Computed values

* TiWCo4 (F-43m): DFT (PBEsol) (remark: doubtful) density of states within about 0.2 eV of the Fermi level 1.585 states/eV per atom
* MoTiN2 (P3m1, No. 156), (10-10)-plane biaxial strain: -4.5%, cell clamped out of plane: DFT (PBEsol) theoretical band gap 0.00 eV
* In2CuGeO6 (P-6m2, No. 187), under 16 GPa pressure: DFT (PBE) magnetic moment 0.10 μB per atom
* MoWTe4 (P-3m1): rev-vdW-DF2 theoretical band gap 0.72 eV